Calculations on MnFe4As4 in I4/m with r2SCAN meta-GGA yield a modulus of elasticity in shear of 63 GPa and a Young's modulus (Y) of 152 GPa. Calculations on ReRuB3 in P63mc with r2SCAN meta-GGA yield a modulus of elasticity in shear of 236 GPa and a Young's modulus (Y) of 573 GPa. Calculations on TiW2O13P2 in P2_1 with r²SCAN+U yield a modulus of elasticity in shear of 64 GPa and a Young's modulus (Y) of 144 GPa. Calculations on Zr2KN3 in P-3m1 with r2SCAN meta-GGA yield a modulus of elasticity in shear of 83 GPa and a Young's modulus (Y) of 207 GPa. With r2SCAN meta-GGA, we obtain for W2ReRh3 in P2/c a modulus of elasticity in shear of 176 GPa and a Young's modulus (Y) of 447 GPa. Calculations on Na2TiS3 in C2/m with r²SCAN+rVV10 yield a modulus of elasticity in shear of 34 GPa and a Young's modulus (Y) of 84 GPa. Calculations on Pa3YN4 in P4/nmm with r2SCAN meta-GGA yield a modulus of elasticity in shear of 105 GPa and a Young's modulus (Y) of 271 GPa. With r2SCAN meta-GGA, we obtain for half-Heusler NbCoSb in F-43m a modulus of elasticity in shear of 59 GPa and a Young's modulus (Y) of 157 GPa.